Relaxed structures from a DFT study of C on N's site next to Ti on Al's site in AlN (P63mc)

They can include metastable forms, forms that only their symmetry keeps from distorting, and reference structures, such as a clean host or a free molecule. Many lattices were held, and may come from another functional. Learned potentials proposed many of the starting structures, and made any amorphous part.

A supercell with the defect (35 Al, 1 C, 35 N and 1 Ti atoms, charge -1, net moment 1 μB), relaxed in r2SCAN:
72
Lattice="-7.7678 -2.6908 -4.9789 7.7678 2.6908 -4.9789 4.6607 -8.0725 4.9789" pbc="T T T"
N -1.569 -0.889 -8.088
N 1.574 -0.885 -8.055
Al -0.01 -1.798 -7.476
N -1.558 -4.524 -5.564
N 1.576 -4.51 -5.562
N 4.673 -4.505 -5.567
N 3.252 -1.861 -5.622
N -3.148 -1.783 -5.569
C -0.059 -1.825 -5.554
N 4.651 0.889 -5.562
Ti 1.556 -0.901 -5.076
Al 1.567 -6.281 -4.97
Al 4.654 -6.285 -4.977
Al -3.087 -3.578 -4.988
Al 0.003 -3.622 -4.955
Al 3.123 -3.599 -4.978
Al -1.588 -0.881 -4.954
Al 4.698 -0.907 -4.968
Al 6.213 1.79 -4.994
N -4.659 -6.292 -3.086
N -1.559 -6.29 -3.074
N 1.553 -6.283 -3.072
N 4.642 -6.275 -3.085
N 7.77 -6.264 -3.087
N -3.087 -3.581 -3.092
N 3.112 -3.59 -3.077
N 6.213 -3.592 -3.075
N 4.67 -0.899 -3.067
N 7.774 -0.913 -3.105
N 0 -3.624 -3.046
N -1.587 -0.886 -3.043
N 1.558 -0.897 -2.974
Al -3.11 -7.184 -2.483
Al -0.001 -7.175 -2.483
Al 3.103 -7.186 -2.48
Al 6.209 -7.147 -2.509
Al -4.632 -4.497 -2.515
Al -1.553 -4.495 -2.481
Al 1.559 -4.488 -2.482
Al 4.658 -4.486 -2.483
Al 7.77 -4.48 -2.483
Al -3.12 -1.796 -2.482
Al -0.005 -1.799 -2.52
Al 3.104 -1.796 -2.479
Al 6.227 -1.794 -2.478
Al 9.319 -1.789 -2.48
Al 4.663 0.901 -2.484
N -1.563 -9.856 -0.575
N -0.004 -7.166 -0.587
N 3.081 -7.15 -0.583
N 6.223 -7.018 -0.64
N -1.527 -4.491 -0.586
N 1.565 -4.478 -0.59
N 4.649 -4.475 -0.589
N 7.785 -4.464 -0.585
N 10.875 -4.487 -0.59
N -0.004 -1.796 -0.59
N 3.12 -1.793 -0.572
Al -0.014 -8.96 0
Al -1.557 -6.279 0.005
Al 1.545 -6.263 0.006
Al 4.65 -6.268 0.001
Al 7.775 -6.249 0.008
Al 0.013 -3.586 -0.012
Al 3.11 -3.583 0.001
Al 6.209 -3.605 0.003
Al 1.557 -0.895 -0.017
N 1.549 -6.271 1.903
N 4.653 -6.28 1.902
N 7.763 -6.275 1.906
Al 3.1 -7.173 2.495
Al 6.205 -7.182 2.495

A supercell with the defect (35 Al, 1 C, 35 N and 1 Ti atoms, charge -1, net moment 1 μB), relaxed in HSE06:
72
Lattice="-7.7678 -2.6908 -4.9789 7.7678 2.6908 -4.9789 4.6607 -8.0725 4.9789" pbc="T T T"
N -1.568 -0.888 -8.089
N 1.575 -0.885 -8.056
Al -0.01 -1.798 -7.473
N -1.56 -4.527 -5.564
N 1.576 -4.51 -5.562
N 4.673 -4.505 -5.566
N 3.251 -1.858 -5.621
N -3.152 -1.783 -5.569
C -0.06 -1.825 -5.551
N 4.651 0.889 -5.562
Ti 1.559 -0.9 -5.07
Al 1.567 -6.28 -4.97
Al 4.653 -6.285 -4.976
Al -3.087 -3.578 -4.988
Al 0.001 -3.622 -4.956
Al 3.123 -3.599 -4.98
Al -1.59 -0.883 -4.955
Al 4.699 -0.907 -4.969
Al 6.213 1.791 -4.995
N -4.658 -6.293 -3.085
N -1.56 -6.29 -3.074
N 1.553 -6.283 -3.072
N 4.642 -6.274 -3.085
N 7.77 -6.264 -3.087
N -3.086 -3.581 -3.092
N 3.112 -3.589 -3.078
N 6.213 -3.592 -3.075
N 4.671 -0.898 -3.067
N 7.774 -0.912 -3.106
N 0 -3.624 -3.045
N -1.588 -0.885 -3.042
N 1.56 -0.896 -2.975
Al -3.11 -7.185 -2.484
Al -0.001 -7.175 -2.484
Al 3.103 -7.186 -2.48
Al 6.209 -7.148 -2.509
Al -4.632 -4.497 -2.516
Al -1.553 -4.495 -2.481
Al 1.56 -4.489 -2.483
Al 4.658 -4.486 -2.484
Al 7.77 -4.479 -2.483
Al -3.121 -1.795 -2.483
Al -0.006 -1.799 -2.524
Al 3.106 -1.795 -2.477
Al 6.228 -1.793 -2.478
Al 9.318 -1.787 -2.48
Al 4.664 0.902 -2.484
N -1.564 -9.856 -0.574
N -0.004 -7.166 -0.587
N 3.08 -7.15 -0.583
N 6.224 -7.022 -0.639
N -1.527 -4.492 -0.586
N 1.565 -4.478 -0.59
N 4.649 -4.476 -0.589
N 7.785 -4.464 -0.585
N 10.875 -4.486 -0.591
N -0.003 -1.796 -0.592
N 3.12 -1.794 -0.571
Al -0.015 -8.96 0
Al -1.556 -6.279 0.004
Al 1.544 -6.262 0.006
Al 4.649 -6.269 -0.002
Al 7.775 -6.248 0.007
Al 0.014 -3.585 -0.013
Al 3.11 -3.584 0.001
Al 6.209 -3.605 0.003
Al 1.556 -0.895 -0.017
N 1.549 -6.27 1.903
N 4.654 -6.281 1.901
N 7.764 -6.274 1.906
Al 3.099 -7.173 2.494
Al 6.207 -7.181 2.497

A supercell with the defect (35 Al, 1 C, 35 N and 1 Ti atoms, charge -1, net moment 1 μB), relaxed in PBEsol:
72
Lattice="-7.7678 -2.6908 -4.9789 7.7678 2.6908 -4.9789 4.6607 -8.0725 4.9789" pbc="T T T"
N -1.567 -0.89 -8.088
N 1.574 -0.885 -8.063
Al -0.005 -1.795 -7.479
N -1.553 -4.521 -5.562
N 1.575 -4.512 -5.563
N 4.669 -4.501 -5.564
N 3.235 -1.851 -5.62
N -3.143 -1.781 -5.567
C -0.043 -1.814 -5.552
N 4.65 0.889 -5.56
Ti 1.565 -0.905 -5.069
Al 1.566 -6.283 -4.97
Al 4.654 -6.284 -4.977
Al -3.084 -3.577 -4.989
Al 0.01 -3.62 -4.953
Al 3.115 -3.596 -4.974
Al -1.584 -0.876 -4.952
Al 4.696 -0.904 -4.966
Al 6.214 1.79 -4.997
N -4.66 -6.291 -3.085
N -1.56 -6.29 -3.072
N 1.552 -6.283 -3.071
N 4.642 -6.276 -3.084
N 7.769 -6.266 -3.085
N -3.088 -3.582 -3.091
N 3.112 -3.593 -3.075
N 6.213 -3.591 -3.073
N 4.669 -0.9 -3.065
N 7.773 -0.909 -3.105
N -0.001 -3.625 -3.046
N -1.587 -0.887 -3.042
N 1.559 -0.897 -2.994
Al -3.111 -7.183 -2.482
Al -0.002 -7.175 -2.482
Al 3.103 -7.187 -2.48
Al 6.207 -7.153 -2.508
Al -4.637 -4.495 -2.521
Al -1.554 -4.496 -2.481
Al 1.56 -4.489 -2.481
Al 4.66 -4.488 -2.482
Al 7.77 -4.481 -2.483
Al -3.122 -1.797 -2.482
Al -0.004 -1.8 -2.528
Al 3.103 -1.799 -2.483
Al 6.228 -1.793 -2.477
Al 9.317 -1.788 -2.48
Al 4.665 0.901 -2.483
N -1.562 -9.855 -0.578
N -0.006 -7.165 -0.584
N 3.08 -7.148 -0.583
N 6.222 -7.037 -0.632
N -1.531 -4.49 -0.586
N 1.565 -4.477 -0.589
N 4.65 -4.478 -0.588
N 7.785 -4.467 -0.585
N 10.876 -4.487 -0.589
N -0.001 -1.795 -0.596
N 3.122 -1.791 -0.574
Al -0.014 -8.96 0
Al -1.56 -6.277 0.006
Al 1.543 -6.262 0.006
Al 4.65 -6.273 0.004
Al 7.773 -6.252 0.012
Al 0.012 -3.584 -0.015
Al 3.111 -3.583 -0.001
Al 6.21 -3.607 0.004
Al 1.557 -0.893 -0.022
N 1.549 -6.272 1.903
N 4.652 -6.279 1.904
N 7.764 -6.276 1.91
Al 3.1 -7.173 2.496
Al 6.204 -7.182 2.49

A supercell with the defect (35 Al, 1 C, 35 N and 1 Ti atoms, charge -1, net moment 1 μB), relaxed in RPBE:
72
Lattice="-7.7678 -2.6908 -4.9789 7.7678 2.6908 -4.9789 4.6607 -8.0725 4.9789" pbc="T T T"
N -1.567 -0.89 -8.088
N 1.574 -0.885 -8.06
Al -0.008 -1.797 -7.477
N -1.555 -4.523 -5.562
N 1.576 -4.51 -5.562
N 4.671 -4.503 -5.565
N 3.246 -1.856 -5.622
N -3.146 -1.781 -5.568
C -0.054 -1.821 -5.554
N 4.65 0.889 -5.56
Ti 1.559 -0.904 -5.074
Al 1.567 -6.281 -4.969
Al 4.653 -6.285 -4.977
Al -3.084 -3.577 -4.989
Al 0.007 -3.621 -4.954
Al 3.119 -3.597 -4.975
Al -1.586 -0.878 -4.953
Al 4.698 -0.905 -4.966
Al 6.213 1.79 -4.997
N -4.66 -6.292 -3.086
N -1.56 -6.29 -3.072
N 1.553 -6.283 -3.071
N 4.641 -6.276 -3.084
N 7.77 -6.265 -3.086
N -3.087 -3.581 -3.092
N 3.113 -3.592 -3.075
N 6.213 -3.591 -3.073
N 4.67 -0.899 -3.065
N 7.773 -0.91 -3.105
N -0.001 -3.624 -3.046
N -1.587 -0.887 -3.042
N 1.559 -0.897 -2.982
Al -3.111 -7.183 -2.482
Al -0.002 -7.175 -2.483
Al 3.103 -7.187 -2.479
Al 6.208 -7.151 -2.511
Al -4.634 -4.496 -2.521
Al -1.554 -4.496 -2.481
Al 1.56 -4.489 -2.482
Al 4.66 -4.487 -2.483
Al 7.77 -4.48 -2.483
Al -3.122 -1.797 -2.482
Al -0.005 -1.8 -2.527
Al 3.104 -1.798 -2.482
Al 6.228 -1.793 -2.477
Al 9.318 -1.787 -2.48
Al 4.665 0.901 -2.484
N -1.563 -9.855 -0.576
N -0.006 -7.164 -0.585
N 3.08 -7.149 -0.583
N 6.223 -7.026 -0.637
N -1.529 -4.49 -0.585
N 1.565 -4.477 -0.589
N 4.649 -4.477 -0.588
N 7.786 -4.465 -0.584
N 10.875 -4.487 -0.589
N -0.003 -1.795 -0.594
N 3.122 -1.791 -0.572
Al -0.014 -8.959 -0.001
Al -1.559 -6.277 0.006
Al 1.543 -6.262 0.006
Al 4.649 -6.272 0.003
Al 7.775 -6.25 0.011
Al 0.013 -3.584 -0.014
Al 3.111 -3.583 0
Al 6.21 -3.607 0.004
Al 1.557 -0.894 -0.022
N 1.549 -6.271 1.904
N 4.653 -6.28 1.904
N 7.764 -6.276 1.909
Al 3.099 -7.173 2.495
Al 6.204 -7.181 2.492
